DFT results

Within r²SCAN, Cu3AsSe4 [P-43m] is found to have a plasma frequency ωp of 2.9 eV, a Fermi-surface rms of the electron group velocity of 0.46 ×10⁶ m/s, a logarithmic moment ωln of the Eliashberg function of 11 meV, a ħω̄_2 of 14 meV, an electron-phonon coupling constant λ times mean square phonon energy of 65 meV² and a λ-weighted median phonon energy of 9.5 meV. Within r²SCAN, lanthanum scandium sulfide (La3ScS6) [Pnnm] is found to have a root mean square displacement (RMSD) of La along the crystallographic a axis at 298 K of 0.087 Å, an rms displacement of La along the b axis at 298 K of 0.088 Å, a square root of the c-axis mean-square displacement (MSD) of La at 298 K of 0.074 Å, a root mean square displacement (RMSD) of Sc along the crystallographic a axis at 298 K of 0.083 Å, an rms displacement of Sc along the b axis at 298 K of 0.090 Å and a square root of the c-axis mean-square displacement (MSD) of Sc at 298 K of 0.097 Å. Cs2Li2SiO4 [P-1] was studied in r²SCAN (remark: without LO-TO splitting), where its highest-frequency Γ mode without LO–TO splitting equals 956 cm-1. Within r2SCAN+SOC, In2GeS4 [C2/m] (remark: The undoped crystal's own electrons and holes change the coefficient by 10 μV/K or more up to 10¹⁹ per cm³ at 900 K, and the second set's often at heavier doping and lower temperature too. Those values hang on the gap, and on giving electrons and holes the same relaxation time. r2SCAN usually makes a gap too narrow. HSE06 gives these bands a gap of 1.15 eV) is found to have an intrinsic thermopower at 600 K with a scattering rate proportional to the density of states of -426 μV/K and an intrinsic thermopower at 900 K with a scattering rate proportional to the density of states of -266 μV/K. ordered BaTe0.2Se0.8 [Immm] was studied in r2SCAN+rVV10, where its root-mean-square displacement of Ba along one axis at 298 K equals 0.106 Å, its root-mean-square displacement of Te along one axis at 298 K equals 0.105 Å and its root-mean-square displacement of Se along one axis at 298 K equals 0.109 Å. 4H-zinc(II) sulfide [P63mc] was studied in r²SCAN, where its highest longitudinal piezoelectric constant e equals 0.16 C/m2, its largest longitudinal piezoelectric modulus d equals 1.7 pC/N, its largest piezoelectric shear constant d equals 3.0 pC/N, its abs(dh) equals 0.3 pC/N, its max. longitudinal piezo voltage constant g equals 22.1 mV m/N and its largest squared electromechanical coupling coefficient for thickness vibration equals 0.2 %. Within r²SCAN, cubic yttrium oxyfluoride [F-43m] (remark: signs depend on the cell's orientation) is found to have a SHG coefficient d14 of 5.79 pm/V. Within r²SCAN, Sr2AgP2O8 [C2/m] is found to have a nearest-neighbour bond length d(P–O) of 1.52 Å, a nearest-neighbour bond length d(Ag–O) of 2.12 Å and a nearest-neighbour bond length d(Sr–O) of 2.53 Å. NaNbO3 [Pna21] was studied in r²SCAN, where its vibrational Helmholtz energy A_vib at 50 K equals 61 meV/atom, its vibrational Helmholtz energy A_vib at 100 K equals 60 meV/atom, its vibrational Helmholtz energy A_vib at 200 K equals 50 meV/atom, its vibrational Helmholtz energy A_vib at 298 K equals 32 meV/atom, its vibrational Helmholtz energy A_vib at 600 K equals -60 meV/atom and its vibrational Helmholtz energy A_vib at 1000 K equals -238 meV/atom. Within r²SCAN, lithium tantalum niobium oxide (Li4TaNb3O12) [R3] is found to have a C15 of -0.3 GPa. Free carriers (electrons) in barium niobium nitride (Ba2NbN3) [C2/c] was studied in HSE06+SOC, where its thermoelectric power at 300 K and a carrier density of 1e+18 cm⁻³ equals -517 μV/K, its thermoelectric power at 300 K and a carrier density of 1e+19 cm⁻³ equals -320 μV/K, its thermoelectric power at 300 K and a carrier density of 1e+20 cm⁻³ equals -139 μV/K and its thermoelectric power at 300 K and a carrier density of 1e+21 cm⁻³ equals -35 μV/K. Hole-type charge carriers in strontium magnesium palladium oxide (Sr3MgPdO6) [R-3c] was studied in r2SCAN+SOC, where its thermoelectric power at 300 K and a carrier density of 1e+18 cm⁻³ equals 718 μV/K, its thermoelectric power at 300 K and a carrier density of 1e+19 cm⁻³ equals 520 μV/K, its thermoelectric power at 300 K and a carrier density of 1e+20 cm⁻³ equals 322 μV/K and its thermoelectric power at 300 K and a carrier density of 1e+21 cm⁻³ equals 128 μV/K. NaCaMn2H2P3O12 [C2/c] was studied in r2SCAN+U, where its root mean square displacement (RMSD) of Mn along the crystallographic a axis at 298 K equals 0.081 Å, its rms displacement of Mn along the b axis at 298 K equals 0.081 Å, its square root of the c-axis mean-square displacement (MSD) of Mn at 298 K equals 0.086 Å, its root mean square displacement (RMSD) of H along the crystallographic a axis at 298 K equals 0.131 Å, its rms displacement of H along the b axis at 298 K equals 0.127 Å and its square root of the c-axis mean-square displacement (MSD) of H at 298 K equals 0.170 Å. Within r²SCAN, Sr4Ru2O9 [P321] is found to have a ΔE_hull of 0.0 meV/atom, a cohesive energy of 5.34 eV/atom and a theoretical density of 5.30 g/cm³. zinc nickel oxide (ZnNi9O10) [P-1] (temp. 600 K) was studied in r2SCAN+U, where its median heat-carrier MFP equals 36 nm, its median heat-carrier speed equals 3.6 km/s and its thermal-conductivity-weighted median phonon lifetime equals 8.5 ps. Within r²SCAN, titanium tantalum carbide (TiTa3C4) [Pm-3m] is found to have an average on-site force constant of Ti of 204 N/m, an average on-site force constant of Ta of 252 N/m and an average on-site force constant of C of 261 N/m. Within r²SCAN, Sr5V3O12Br [P63/m] is found to have a square root of the c-axis mean-square displacement (MSD) of Sr at 298 K of 0.084 Å, a square root of the mean-square displacement (MSD) of Sr along an axis normal to c at 298 K of 0.108 Å, a square root of the c-axis mean-square displacement (MSD) of V at 298 K of 0.082 Å, a square root of the mean-square displacement (MSD) of V along an axis normal to c at 298 K of 0.086 Å, a square root of the c-axis mean-square displacement (MSD) of O at 298 K of 0.112 Å and a square root of the mean-square displacement (MSD) of O along an axis normal to c at 298 K of 0.129 Å. Within r²SCAN, dysprosium nickel gallium sulfide (Dy3NiGaS7) [P63] is found to have a heat capacity per unit mass at constant volume and 298 K of 0.326 J g⁻¹ K⁻¹. barium strontium zinc arsenide (BaSrZnAs2) [Cmc21] was studied in r2SCAN+SOC (remark: The undoped crystal's own electrons and holes change the coefficient by 10 μV/K or more up to 10¹⁸ per cm³ at 900 K, and the second set's often at heavier doping and lower temperature too. Those values hang on the gap, and on giving electrons and holes the same relaxation time. r2SCAN usually makes a gap too narrow. HSE06 gives these bands a gap of 1.08 eV), where its undoped Seebeck coefficient at 600 K equals -195 μV/K and its undoped Seebeck coefficient at 900 K equals -151 μV/K. Within r2SCAN+rVV10 and r2SCAN, magnesium mercury telluride (MgHg2Te3) [Cmc21] (remark: signs depend on the cell's orientation) is found to have a d15 coefficient of -9.6 pC/N, a d24 coefficient of -10.5 pC/N, a d31 coefficient of -2.0 pC/N, a d32 coefficient of -2.0 pC/N and a d33 coefficient of 2.7 pC/N. Electrons in SrAgSF [P4/nmm] was studied in HSE06+SOC, where its thermoelectric power at 300 K and a carrier density of 1e+18 cm⁻³ equals -368 μV/K, its thermoelectric power at 300 K and a carrier density of 1e+19 cm⁻³ equals -182 μV/K and its thermoelectric power at 300 K and a carrier density of 1e+20 cm⁻³ equals -55 μV/K. Electrons in Ba3Ti2O7 [I4/mmm] was studied in HSE06+SOC, where its thermoelectric power at 900 K and a carrier density of 1e+18 cm⁻³ equals -647 μV/K, its thermoelectric power at 900 K and a carrier density of 1e+19 cm⁻³ equals -449 μV/K, its thermoelectric power at 900 K and a carrier density of 1e+20 cm⁻³ equals -253 μV/K and its thermoelectric power at 900 K and a carrier density of 1e+21 cm⁻³ equals -76 μV/K. Within r²SCAN, HgAg2GeS4 [I-42m] is found to have an enthalpy of formation of -0.29 eV/atom. Within r2SCAN+rVV10, lanthanum magnesium antimonide (LaMg3Sb3) [R-3] (temp. 300 K) is found to have a force from third-order IFCs as % of that from second-order IFCs at classical thermal displacements of 21, a percentage share of four-phonon interactions in the scattering of heat-conducting phonons of 5 and a coherence contribution to lattice thermal conductivity in percent of 3. Mo3WSe4S4 [P3m1] (temp. 600 K) was studied in r2SCAN+rVV10, where its median heat-carrier MFP equals 66 nm, its median heat-carrier speed equals 3.2 km/s and its thermal-conductivity-weighted median phonon lifetime equals 16 ps. strontium chromium molybdenum oxide (Sr4CrMoO8) [C2/m] (temp. 600 K) was studied in r2SCAN+U, where its lattice contribution to the thermal conductivity parallel to a equals 3.1 W/m·K, its b-axis lattice thermal conductivity equals 2.6 W/m·K and its lattice thermal conductivity along the c axis equals 3.0 W/m·K. manganese indium chromium oxide (MnInCr2O6) [P1] was studied in r2SCAN+U and HSE06 (remark: signs depend on the cell's orientation), where its piezoelectric stress coefficient e21 equals -0.09 C/m2, its piezoelectric stress coefficient e22 equals 0.05 C/m2, its piezoelectric stress coefficient e23 equals -0.14 C/m2, its piezoelectric stress coefficient e24 equals 0.09 C/m2, its piezoelectric stress coefficient e25 equals 0.11 C/m2 and its piezoelectric stress coefficient e26 equals 0.38 C/m2. Within r2SCAN+SOC, free carriers (electrons) in gunningite (ZnSO4·H2O) is found to have a thermoelectric power at 600 K and a carrier density of 1e+18 cm⁻³ of -495 μV/K, a thermoelectric power at 600 K and a carrier density of 1e+19 cm⁻³ of -299 μV/K and a thermoelectric power at 600 K and a carrier density of 1e+20 cm⁻³ of -125 μV/K. Within r²SCAN, manganese indium tin sulfide (MnIn4SnS8) [R3m] (temp. 600 K) (remark: metallic, and in good metals electrons carry most of the heat; the lattice part leaves out scattering by electrons, so may be too high) is found to have a phonon thermal conductivity in the a direction inside one 100 nm grain of 0.98 W/m·K, a grain-interior phonon thermal conductivity parallel to b at 100 nm grain size of 0.98 W/m·K and a lattice thermal conductivity along the c axis within a single 100 nm grain of 0.76 W/m·K. SrGeS2 [Pm] (temp. 600 K) was studied in r²SCAN, where its lattice component of thermal conductivity (κl) equals 1.3 W/m·K, its lattice thermal conductivity without isotope scattering equals 1.3 W/m·K, its lattice contribution to the thermal conductivity with 100 nm grains equals 1.1 W/m·K, its lattice component of thermal diffusivity equals 0.75 mm²/s, its volumetric specific heat at constant volume equals 1.73 MJ/(m³ K) and its anharmonic phonon linewidth as a percentage of phonon frequency (weighted by heat capacity) equals 7.9. Within r²SCAN, CuBaTe2O7 [Ama2] (temp. 600 K) is found to have a lattice contribution to the thermal conductivity parallel to a of 3.5 W/m·K, a b-axis lattice thermal conductivity of 1.0 W/m·K and a lattice thermal conductivity along the c axis of 2.5 W/m·K. Within r²SCAN, melilite-type Be2Ho2SiO7 (temp. 600 K) is found to have a median heat-carrier MFP of 38 nm, a median heat-carrier speed of 3.5 km/s and a thermal-conductivity-weighted median phonon lifetime of 9.5 ps.